First-principles data

Calculations on monoclinic PtCoNi2Si4 [#6] with PET-OMat-S (machine-learned potential) yield a lowest ω_opt(Γ) (< 0 if imaginary) of 110.6 cm⁻¹. With PET-MAD-S 1.6 (machine-learned potential), we obtain for monoclinic WMo5N6 [#12] a lowest ω_opt(Γ) (< 0 if imaginary) of 98.48 cm⁻¹. With PET-OMat-S (machine-learned potential), we obtain for hexagonal ordered Hf0.5Zr0.5 [#187] (-3% biaxial strain in the (0001) plane) a lowest ω_opt(Γ) (< 0 if imaginary) of 59.74 cm⁻¹. Calculations on InGaPAs [R3m] (+2.4% biaxial strain in the (0001) plane) with LDA yield a lowest ω_opt(Γ) (< 0 if imaginary) of 53.75 cm⁻¹.